First-principles data

SnSi5C6 (space group R3), -3% uniaxial strain along [0001], other dimensions held by GFN1-xTB (tight binding) → average electron effective mass 0.60 m_0
Sc2PSe (space group Pmmn), -0.75% biaxial strain in the (001) plane by HSE06 → calculated E_gap 0.00 eV